formula; theory; remark; Cahill-Pohl minimum thermal conductivity at 300 K [W/mK]; high-temperature k_min from the Cahill model [W/mK]; longitudinal elastic wave speed [km/s]; transverse sound speed cT [km/s]
amorphous 55Ta2O5-45HfO2 (mol%); r2SCAN+rVV10; a learned potential made the glass; 0.79; 0.85; 4.13; 2.27
amorphous In40O60; r2SCAN+rVV10; a learned potential made the glass; 0.88; 0.98; 5.03; 2.45
amorphous silicon aluminum magnesium strontium oxynitride (Al/(Si+Al+Mg+Sr) = 0.23, Mg/(Si+Al+Mg+Sr) = 0.23, Sr/(Si+Al+Mg+Sr) = 0.12, N/(N+O) = 0.44); r2SCAN+rVV10; a learned potential made the glass; 1.3; 1.6; 7.23; 4.02
amorphous Sb9Ge8Te83; r2SCAN+rVV10; "a learned potential made the glass; its conductivities tend to be high"; 0.23; 0.24; 2.20; 1.20
amorphous 50.3ZnO-25.1SnO2-9.3In2O3-15.3WO3 (mol%); r2SCAN+rVV10; a learned potential made the glass; 0.87; 0.95; 4.65; 2.35
amorphous Hf0.68Al0.2Zr0.12O1.2N0.467; r2SCAN+rVV10; a learned potential made the glass; 0.99; 1.1; 5.31; 2.73
amorphous Hf62Nb23Sc10Zr5 oxide; r2SCAN+rVV10; a learned potential made the glass; 0.93; 1.0; 4.89; 2.58
amorphous Sb54Te46; r2SCAN+rVV10; "a learned potential made the glass; its conductivities tend to be high"; 0.25; 0.25; 2.29; 1.24
amorphous Si10Se90; r2SCAN+rVV10; "a learned potential made the glass; its conductivities tend to be high"; 0.23; 0.24; 2.03; 1.08
amorphous 74HfO2-26SrO (mol%); r2SCAN+rVV10; a learned potential made the glass; 0.82; 0.89; 4.48; 2.35
amorphous 37Ta2O5-50.7MgO-12.3HfO2 (mol%); r2SCAN+rVV10; a learned potential made the glass; 0.89; 0.97; 4.52; 2.46
amorphous 80TeO2–15Li2O–5TiO2 (mol%); r2SCAN+rVV10; a learned potential made the glass; 0.60; 0.63; 3.26; 1.83
amorphous Ge25Sb20Se55; r2SCAN+rVV10; "a learned potential made the glass; its conductivities tend to be high"; 0.29; 0.29; 2.40; 1.31
amorphous 92SiO2-8CaO (mol%); r2SCAN+rVV10; a learned potential made the glass; 1.1; 1.3; 6.09; 3.57
amorphous Si59N41 (ρ = 2.867 g/cm³); r2SCAN+rVV10; a learned potential made the glass; 1.4; 2.0; 9.18; 5.26
amorphous 58.3HfO2-27.4SiO2-10.9Y2O3-3.4La2O3 (mol%); r2SCAN+rVV10; a learned potential made the glass; 0.91; 1.0; 4.86; 2.56